Simulation summary

crystal, case, theory, remark, result
4H-SiC, "complex formed by a beryllium dopant on a silicon site and a gallium dopant on a silicon site (BeSi–GaSi), 4H polytype, charge 0, spin 1/2, on the hexagonal site of Si and the hexagonal site of Si, about C1 symmetry, nucleus: Si with 4 C at 1.85 to 1.91 Å, 1.85 Å from the atom with the most spin", hybrid DFT (HSE06), not fully relaxed; probably depends on the cell's size, N↑ − N↓ in the atom's Voronoi cell 0.002 electrons; spin-up minus spin-down s occupation in the atom's PAW sphere -0.002 electrons; p contribution to the site's PAW-sphere spin magnetisation -0.001 electrons; d contribution to the site's PAW-sphere spin magnetisation 0.005 electrons
m-ZrO2, "osmium dopant on a zirconium site (OsZr), charge -3, spin 1/2, about C1 symmetry, nucleus: Zr with 7 O at 2.05 to 2.36 Å, 3.65 Å from the atom with the most spin", DD-PBE0 on HSE06 geometries, this charge is never the stable one, N↑ − N↓ in the atom's Voronoi cell 0.005 electrons